We ran TASK on Al₃GeSr₂ [P-6m2] and found that its density of states within about 0.2 eV of the Fermi level is 0.337 states/eV per atom.
When CuIr₂ [P-3m1] is calculated with PBEsol (remark: without LO-TO splitting), the top optical phonon is 247 cm⁻¹.